Simulation summary

Compound, Case, Method, Remark, Result
amorphous Ga-Zn-O with Ga:Zn = 5:1, "O atom (bonded to 2 Ga and 1 Zn; 2.80 Å from the defect) at an O vacancy (charge 0; the missing O was bonded to 3 Ga; nearest metals Ga at 1.5 Å, Ga at 1.6 Å, Ga at 2.2 Å, Ga at 3.1 Å and Zn at 3.5 Å)", r2SCAN meta-GGA, such values missed their lab check; a learned potential made the glass, electric quadrupole coupling constant C_Q of the O-17 nucleus 5.42 MHz; asymmetry parameter of the nuclear quadrupole interaction 0.35
amorphous In-Zn-O with In:Zn = 1:2, "O atom (bonded to 1 In and 3 Zn; 3.28 Å from the defect) at an O vacancy with two H 4.1 and 4.2 Å away (charge 0; as two H on metals; the missing O was bonded to 4 In; the metals nearest to the vacant site are In at 2.3 Å, In at 2.6 Å, In at 2.6 Å, In at 2.8 Å and Zn at 3.0 Å)", LAK on r²SCAN geometries, such values missed their lab check; a learned potential made the glass, electric quadrupole coupling constant C_Q of the O-17 nucleus -2.26 MHz
amorphous Ga-Zn-O with Ga:Zn = 1:2, "O atom (bonded to 1 Ga and 3 Zn; 2.70 Å from the defect) at interstitial H (charge -1; as a hydroxyl; nearest metals Zn at 2.4 Å, Zn at 2.6 Å, Zn at 2.6 Å, Zn at 2.6 Å and Zn at 2.7 Å)", LAK on r²SCAN geometries, "such values missed their lab check; a learned potential made the glass; metals trap two of the electrons, and in HSE06 such forms are almost never as stable as charge +1; includes a lasting rearrangement of the glass", electric quadrupole coupling constant C_Q of the O-17 nucleus -2.02 MHz
amorphous oxide with a metal composition of In:Ga:Zn = 2:3:1, "O atom (bonded to 2 In and 1 Ga; 2.69 Å from the defect) at interstitial H (charge -1; as H on metal; nearest metals Ga at 1.6 Å, In at 2.0 Å, Zn at 3.0 Å, Ga at 3.1 Å and In at 3.5 Å)", LAK on r²SCAN geometries, such values missed their lab check; a learned potential made the glass; usually not the lowest form at this charge; includes a lasting rearrangement of the glass, electric quadrupole coupling constant C_Q of the O-17 nucleus 5.12 MHz
amorphous In-Zn oxide (In:Zn = 1:5), "O atom (bonded to 1 In and 3 Zn; 3.50 Å from the defect) at interstitial H (charge +1; as a hydroxyl; nearest metals Zn at 2.2 Å, Zn at 2.4 Å, Zn at 2.6 Å, Zn at 2.7 Å and In at 2.8 Å)", LAK on r²SCAN geometries, such values missed their lab check; a learned potential made the glass, electric quadrupole coupling constant C_Q of the O-17 nucleus 1.10 MHz
amorphous oxide with a metal composition of In:Ga:Zn = 3:2:1, "O atom (bonded to 2 Ga and 1 Zn; 2.86 Å from the defect) at interstitial H (charge -1; as H on metal; nearest metals Zn at 1.7 Å, Zn at 1.8 Å, Ga at 3.1 Å, Zn at 3.1 Å and Ga at 3.2 Å)", r2SCAN meta-GGA, such values missed their lab check; a learned potential made the glass; usually not the lowest form at this charge, electric quadrupole coupling constant C_Q of the O-17 nucleus 5.13 MHz; asymmetry parameter of the nuclear quadrupole interaction 0.61
amorphous In-Zn oxide (In:Zn = 2:1), "O atom (bonded to 3 In and 1 Zn at 2.06 to 2.37 Å), defect-free, quenched sample 6", r2SCAN meta-GGA, such values missed their lab check; a learned potential made the glass, electric quadrupole coupling constant C_Q of the O-17 nucleus 2.45 MHz; asymmetry parameter of the nuclear quadrupole interaction 0.52
amorphous oxide with a metal composition of In:Ga:Zn = 2:1:2, "O atom (neighbours In at 2.09 Å (which has 4 O), In at 2.12 Å (5 O), Zn at 2.17 Å (4 O), In at 2.18 Å (5 O); 2.32 Å from the defect) at an O vacancy (charge +2; the missing O was bonded to 2 In, 1 Ga and 1 Zn; nearest metals Ga at 2.1 Å, Zn at 2.4 Å, In at 2.4 Å, In at 2.7 Å and Ga at 3.0 Å)", HSE06 on r²SCAN geometries, such values missed their lab check; a learned potential made the glass; includes a lasting rearrangement of the glass, electric quadrupole coupling constant C_Q of the O-17 nucleus 1.75 MHz; asymmetry parameter of the nuclear quadrupole interaction 0.48
amorphous In-Ga-O with In:Ga = 2:1, "O atom (of a hydroxyl; neighbours Ga at 1.98 Å (which has 5 O), In at 2.11 Å (6 O), In at 2.22 Å (6 O); H at 1.004 and 2.26 Å; 1.0 Å from the defect) at two interstitial H from a split H2 (charge 0; as one H on metal and a hydroxyl; the metals nearest to either H are In at 1.7 Å, Ga at 2.5 Å, In at 2.7 Å, In at 2.8 Å and In at 3.0 Å)", LAK on r²SCAN geometries, such values missed their lab check; a learned potential made the glass, electric quadrupole coupling constant C_Q of the O-17 nucleus -4.86 MHz; asymmetry parameter of the nuclear quadrupole interaction 0.22
amorphous Ga-Zn-O with Ga:Zn = 1:5, "O atom (bonded to 1 Ga and 3 Zn; 2.81 Å from the defect) at an O vacancy holding one H (charge +1; as H on metal; the missing O was bonded to 1 Ga and 2 Zn; nearest metals Ga at 1.7 Å, Zn at 1.9 Å, Zn at 2.1 Å, Ga at 3.2 Å and Zn at 3.2 Å)", HSE06 on r²SCAN geometries, such values missed their lab check; a learned potential made the glass, electric quadrupole coupling constant C_Q of the O-17 nucleus -3.16 MHz
amorphous In-Ga-O with In:Ga = 1:2, "O atom (bonded to 1 In and 2 Ga; 3.76 Å from the defect) at an O vacancy holding two H (charge +2; as one H on metal and a hydroxyl; the missing O was bonded to 2 In and 1 Ga; nearest metals Ga at 1.9 Å, In at 2.7 Å, Ga at 3.0 Å, Ga at 3.2 Å and In at 3.4 Å)", LAK on r²SCAN geometries, such values missed their lab check; a learned potential made the glass, electric quadrupole coupling constant C_Q of the O-17 nucleus 5.37 MHz
amorphous In-Ga-O with In:Ga = 3:1, "O atom (bonded to 2 In and 1 Ga at 1.82 to 2.11 Å), non-defective cell, melt-quench realization 7", HSE06 on r²SCAN geometries, such values missed their lab check; a learned potential made the glass, electric quadrupole coupling constant C_Q of the O-17 nucleus 5.70 MHz
amorphous oxide with a metal composition of In:Ga:Zn = 5:1:3, "O atom (bonded to 4 In; to 3 In and 1 Zn without the defect; 4.00 Å from the defect) at an O vacancy (charge +2; the missing O was bonded to 2 In and 2 Zn; nearest metals In at 2.1 Å, Zn at 2.4 Å, In at 2.6 Å, Zn at 2.8 Å and Zn at 2.8 Å)", LAK on r²SCAN geometries, "such values missed their lab check; a learned potential made the glass; includes a lasting rearrangement of the glass; the sign means little, as η is near 1", electric quadrupole coupling constant C_Q of the O-17 nucleus 2.35 MHz
amorphous In-Zn-O with In:Zn = 5:1, "O atom (bonded to 3 In and 1 Zn; 3.19 Å from the defect) at an O vacancy holding one H (charge +1; as H on metal; the missing O was bonded to 3 In; nearest metals In at 2.1 Å, In at 2.3 Å, In at 2.4 Å, Zn at 3.1 Å and In at 3.8 Å)", HSE06 on r²SCAN geometries, "such values missed their lab check; a learned potential made the glass; the sign means little, as η is near 1", electric quadrupole coupling constant C_Q of the O-17 nucleus -1.20 MHz
amorphous oxide with a metal composition of In:Ga:Zn = 5:1:6, "O atom (bonded to 2 In and 2 Zn; 3.66 Å from the defect) at an O vacancy holding two H (charge 0; as one H on metal and a hydroxyl; the missing O was bonded to 2 In and 1 Ga; nearest metals Ga at 1.9 Å, In at 2.3 Å, In at 2.5 Å, Zn at 3.2 Å and Zn at 3.8 Å)", HSE06 on r²SCAN geometries, such values missed their lab check; a learned potential made the glass; it may ionize in a larger cell, electric quadrupole coupling constant C_Q of the O-17 nucleus -2.48 MHz
amorphous Ga-Zn oxide (Ga:Zn = 2:1), "O atom (bonded to 2 Ga and 1 Zn; 2.91 Å from the defect) at an O vacancy (charge +2; the missing O was bonded to 3 Ga; nearest metals Ga at 1.7 Å, Ga at 1.9 Å, Ga at 2.5 Å, Ga at 3.3 Å and Zn at 3.3 Å)", HSE06 on r²SCAN geometries, such values missed their lab check; a learned potential made the glass; includes a lasting rearrangement of the glass, electric quadrupole coupling constant C_Q of the O-17 nucleus 5.91 MHz
amorphous In-Ga-O with In:Ga = 1:1, "O atom (bonded to 2 In and 1 Ga; 2.98 Å from the defect) at interstitial H (charge -1; as H on metal; nearest metals In at 1.8 Å, In at 2.2 Å, In at 2.5 Å, Ga at 3.0 Å and Ga at 3.2 Å)", HSE06 on r²SCAN geometries, such values missed their lab check; a learned potential made the glass; usually not the lowest form at this charge, electric quadrupole coupling constant C_Q of the O-17 nucleus 6.11 MHz
amorphous oxide with a metal composition of In:Ga:Zn = 2:1:3, "O atom (bonded to 2 Ga and 1 Zn at 1.88 to 1.96 Å), non-defective cell, melt-quench realization 3", HSE06 on r²SCAN geometries, such values missed their lab check; a learned potential made the glass, electric quadrupole coupling constant C_Q of the O-17 nucleus 5.21 MHz
amorphous Ga-Zn-O with Ga:Zn = 1:1, "O atom (of a hydroxyl; neighbours Ga at 1.93 Å (which has 5 O), Zn at 2.04 Å (5 O); H at 0.984 Å; 0.98 Å from the defect) at interstitial H (charge -1; as a hydroxyl; nearest metals Zn at 2.6 Å, Ga at 2.6 Å, Zn at 2.7 Å, Zn at 2.8 Å and Ga at 2.9 Å)", r2SCAN meta-GGA, such values missed their lab check; a learned potential made the glass; metals trap two of the electrons, electric quadrupole coupling constant C_Q of the O-17 nucleus -5.08 MHz; asymmetry parameter of the nuclear quadrupole interaction 0.80
a-InGaZnO₄ model prepared by cooling at 270 K/ps, "O atom (bonded to 1 In, 1 Ga and 1 Zn; 3.87 Å from the defect) at interstitial H (charge -1; as a hydroxyl; nearest metals Zn at 2.3 Å, Zn at 2.4 Å, In at 3.0 Å, Ga at 3.0 Å and In at 3.0 Å)", r2SCAN meta-GGA, "such values missed their lab check; a learned potential made the glass; metals trap two of the electrons, and in HSE06 such forms are almost never as stable as charge +1", electric quadrupole coupling constant C_Q of the O-17 nucleus 3.89 MHz; asymmetry parameter of the nuclear quadrupole interaction 0.65
amorphous form of Ga₂O₃, "O atom (bonded to 3 Ga; 3.06 Å from the defect) (the lower in coupling of 2 such) at an O vacancy with one H 3.0 Å away (charge -1; as H on metal; the missing O was bonded to 3 Ga; the metals nearest to the vacant site are Ga at 1.5 Å, Ga at 1.8 Å, Ga at 2.3 Å, Ga at 3.2 Å and Ga at 3.5 Å)", HSE06 on r²SCAN geometries, such values missed their lab check; a learned potential made the glass; metals trap two of the electrons, electric quadrupole coupling constant C_Q of the O-17 nucleus -5.00 MHz
amorphous oxide with a metal composition of In:Ga:Zn = 1:3:6, "O atom (bonded to 4 Zn; 3.64 Å from the defect) at an O vacancy holding one H (charge +1; as H on metal; the missing O was bonded to 1 Ga and 3 Zn; nearest metals Zn at 1.6 Å, Ga at 2.3 Å, Zn at 2.5 Å, Ga at 3.0 Å and Zn at 3.2 Å)", LAK on r²SCAN geometries, such values missed their lab check; a learned potential made the glass, electric quadrupole coupling constant C_Q of the O-17 nucleus 2.02 MHz
amorphous oxide with a metal composition of In:Ga:Zn = 4:1:1, "O atom (bonded to 4 In at 2.15 to 2.47 Å), non-defective cell, melt-quench realization 6", r2SCAN meta-GGA, such values missed their lab check; a learned potential made the glass, electric quadrupole coupling constant C_Q of the O-17 nucleus -2.11 MHz; asymmetry parameter of the nuclear quadrupole interaction 0.23
amorphous In-Zn oxide (In:Zn = 1:3), "O atom (bonded to 1 In and 2 Zn; 3.27 Å from the defect) at an O vacancy holding one H (charge +1; as H on metal; the missing O was bonded to 4 Zn; nearest metals Zn at 1.9 Å, Zn at 2.0 Å, Zn at 2.1 Å, Zn at 2.7 Å and Zn at 3.4 Å)", HSE06 on r²SCAN geometries, such values missed their lab check; a learned potential made the glass, electric quadrupole coupling constant C_Q of the O-17 nucleus 3.81 MHz
amorphous oxide with a metal composition of In:Ga:Zn = 3:1:1, "O atom (bonded to 2 In and 1 Ga; 1.59 Å from the defect) at interstitial H (charge -1; as a hydroxyl; nearest metals Ga at 2.4 Å, Zn at 2.5 Å, In at 2.6 Å, In at 2.8 Å and In at 2.9 Å)", r2SCAN meta-GGA, "such values missed their lab check; a learned potential made the glass; it may ionize in a larger cell; metals trap two of the electrons, and in HSE06 such forms are almost never as stable as charge +1; includes a lasting rearrangement of the glass", electric quadrupole coupling constant C_Q of the O-17 nucleus 2.73 MHz; asymmetry parameter of the nuclear quadrupole interaction 0.10
amorphous oxide with a metal composition of In:Ga:Zn = 1:4:1, "O atom (bonded to 1 In and 2 Ga; 2.71 Å from the defect) at an O vacancy holding one H (charge +1; as H on metal; the missing O was bonded to 1 In and 2 Ga; nearest metals Ga at 2.0 Å, In at 2.1 Å, Ga at 2.2 Å, Ga at 3.1 Å and In at 3.6 Å)", LAK on r²SCAN geometries, such values missed their lab check; a learned potential made the glass, electric quadrupole coupling constant C_Q of the O-17 nucleus 4.77 MHz
amorphous oxide with a metal composition of In:Ga:Zn = 1:1:4, "O atom (bonded to 2 Ga and 2 Zn; 3.11 Å from the defect) at interstitial H (charge -1; as H on metal; nearest metals Zn at 1.6 Å, Ga at 2.2 Å, Ga at 2.6 Å, Ga at 3.0 Å and Zn at 3.1 Å)", HSE06 on r²SCAN geometries, such values missed their lab check; a learned potential made the glass; usually not the lowest form at this charge; includes a lasting rearrangement of the glass, electric quadrupole coupling constant C_Q of the O-17 nucleus -5.10 MHz
amorphous In-Ga-Zn oxide (In:Ga:Zn = 1:2:1), "O atom (bonded to 2 In and 1 Zn; 3.40 Å from the defect) at an O vacancy (charge +2; the missing O was bonded to 2 In and 1 Ga; nearest metals Ga at 2.4 Å, In at 2.4 Å, In at 2.4 Å, Zn at 3.0 Å and In at 3.6 Å)", LAK on r²SCAN geometries, such values missed their lab check; a learned potential made the glass, electric quadrupole coupling constant C_Q of the O-17 nucleus -4.63 MHz